DFT results

Compound & Space group & Case & Functional & Calculated E_gap [eV] \\
\hline
Ga2PSb & C2/m & - & HISS & 0.0 \\
magnesium copper selenide (MgCu2Se2) & - & (11-20) surface slab, about 8 Å thick, orientation given in the ordered crystal's axes, with tellurium in place of the outermost selenium & HSE06 & 1.5 \\